Simulation summary

Formula  Symmetry  Theory  Result
TiV2Sn  P42/mmc  DFT (r2SCAN)  V-site μ_spin magnitude (incl. SOC) 1.77 Bohr magnetons
K2LiNpS4  P2/m  DFT (r2SCAN)  Np-site μ_spin magnitude (incl. SOC) 2.18 Bohr magnetons; S-site μ_spin magnitude (incl. SOC) 0.10 Bohr magnetons
Cl6 In1 Pu1 Rb2  P2_1/c, no. 14  r2SCAN+rVV10  Pu-site μ_spin magnitude (incl. SOC) 4.53 Bohr magnetons; spin contribution to the total magnetic moment with SOC 4.85 μB per formula unit
O5 Pu1 Sb1  C2/c, no. 15  r2SCAN+U  Pu-site μ_spin magnitude (incl. SOC) 2.52 Bohr magnetons
double perovskite Sr2NiIrO6  P2_1/c, no. 14  r2SCAN+U  Ni-site μ_spin magnitude (incl. SOC) 1.70 Bohr magnetons; Ir-site μ_spin magnitude (incl. SOC) 1.07 Bohr magnetons; O-site μ_spin magnitude (incl. SOC) 0.18 Bohr magnetons
Rh5Pt7  P-1  DFT (r2SCAN)  Rh-site μ_spin magnitude (incl. SOC) 0.68 Bohr magnetons; Pt-site μ_spin magnitude (incl. SOC) 0.26 Bohr magnetons; spin contribution to the total magnetic moment with SOC 5.07 μB per formula unit
Np2 Pd1 Rb1 S4  Cmcm, no. 63  DFT (r2SCAN)  Pd-site μ_spin magnitude (incl. SOC) 0.16 Bohr magnetons; Np-site μ_spin magnitude (incl. SOC) 3.24 Bohr magnetons; spin contribution to the total magnetic moment with SOC 6.77 μB per formula unit
Li2PbMnF6  R3  r2SCAN+U  Mn-site μ_spin magnitude (incl. SOC) 4.27 Bohr magnetons
I4 Li1 Pu1  P2/m, no. 10  r2SCAN+rVV10  Pu-site μ_spin magnitude (incl. SOC) 4.73 Bohr magnetons
Br6 Cs2 Re1  Fm-3m, no. 225  r2SCAN+rVV10  Re-site μ_spin magnitude (incl. SOC) 1.93 Bohr magnetons
Co2Ti3Sb(PO4)6  P1  r2SCAN+U  Co-site μ_spin magnitude (incl. SOC) 2.67 Bohr magnetons; spin contribution to the total magnetic moment with SOC 5.00 μB per formula unit
CuV2Te2O10  P-1  r2SCAN+U  Cu-site μ_spin magnitude (incl. SOC) 0.73 Bohr magnetons
BaBeUN3  P21/m  DFT (r2SCAN)  U-site μ_spin magnitude (incl. SOC) 0.81 Bohr magnetons
Cd2 Ni2 O6 Pb1  C2/m, no. 12  r2SCAN+U  Ni-site μ_spin magnitude (incl. SOC) 1.68 Bohr magnetons
Rb2CaEuBi2  P-4m2  r2SCAN+rVV10  Eu-site μ_spin magnitude (incl. SOC) 6.91 Bohr magnetons
HgCoCl4  P-42c  r2SCAN+U+rVV10  Co-site μ_spin magnitude (incl. SOC) 2.59 Bohr magnetons; spin contribution to the total magnetic moment with SOC 3.00 μB per formula unit
Cr1 Ir2 Ta1  I4/mmm, no. 139  DFT (r2SCAN)  Cr-site μ_spin magnitude (incl. SOC) 2.92 Bohr magnetons
Ba4Mn3CmO12  C2/m, no. 12  r2SCAN+U  Mn-site μ_spin magnitude (incl. SOC) 2.57 Bohr magnetons; size of the spin moment μS per curium atom with spin-orbit interaction included 5.19 Bohr magnetons
Bi1 Br6 Mn1 Tl1  P-31c, no. 163  r2SCAN+U+rVV10  Mn-site μ_spin magnitude (incl. SOC) 4.56 Bohr magnetons
B2 Cr1 W1  I-4m2, no. 119  DFT (r2SCAN)  Cr-site μ_spin magnitude (incl. SOC) 1.40 Bohr magnetons
Ca3 Ni7 Pt2  R-3m, no. 166  DFT (r2SCAN)  Pt-site μ_spin magnitude (incl. SOC) 0.15 Bohr magnetons; spin contribution to the total magnetic moment with SOC 2.98 μB per formula unit
Cl6 Mn1 Na2 Pb1  R3, no. 146  r2SCAN+U+rVV10  Mn-site μ_spin magnitude (incl. SOC) 4.49 Bohr magnetons
Cl8 Na2 Np1 Pb1  P2/m, no. 10  r2SCAN+rVV10  Np-site μ_spin magnitude (incl. SOC) 2.72 Bohr magnetons; spin contribution to the total magnetic moment with SOC 2.87 μB per formula unit
Ta1 Ti1  P4/nmm, no. 129  DFT (r2SCAN)  Ti-site μ_spin magnitude (incl. SOC) 0.84 Bohr magnetons; Ta-site μ_spin magnitude (incl. SOC) 0.15 Bohr magnetons
Ni7PdPt4  P-1  DFT (r2SCAN)  Ni-site μ_spin magnitude (incl. SOC) 0.92 Bohr magnetons; Pd-site μ_spin magnitude (incl. SOC) 0.27 Bohr magnetons; Pt-site μ_spin magnitude (incl. SOC) 0.33 Bohr magnetons; spin contribution to the total magnetic moment with SOC 7.43 μB per formula unit
Ce4 S4 Te3  C2/m, no. 12  r2SCAN+rVV10  Ce-site μ_spin magnitude (incl. SOC) 0.99 Bohr magnetons
Gd3Os  Pnma  DFT (r2SCAN)  Gd-site μ_spin magnitude (incl. SOC) 7.13 Bohr magnetons; Os-site μ_spin magnitude (incl. SOC) 0.17 Bohr magnetons
Ba3HfV2O9  C2  r2SCAN+U  V-site μ_spin magnitude (incl. SOC) 0.75 Bohr magnetons
NbV2Sn  P4/mmm  DFT (r2SCAN)  V-site μ_spin magnitude (incl. SOC) 1.72 Bohr magnetons
Pu3 Te4 Y1  Cmmm, no. 65  r2SCAN+rVV10  Pu-site μ_spin magnitude (incl. SOC) 5.11 Bohr magnetons; spin contribution to the total magnetic moment with SOC 5.69 μB per formula unit
Ag3 Cu2 O6 Pu1  C2/m, no. 12  r2SCAN+U  Cu-site μ_spin magnitude (incl. SOC) 0.64 Bohr magnetons; Pu-site μ_spin magnitude (incl. SOC) 2.69 Bohr magnetons; O-site μ_spin magnitude (incl. SOC) 0.15 Bohr magnetons
Bi3CmS6  P2_1/m, no. 11  r2SCAN+rVV10  size of the spin moment μS per curium atom with spin-orbit interaction included 6.57 Bohr magnetons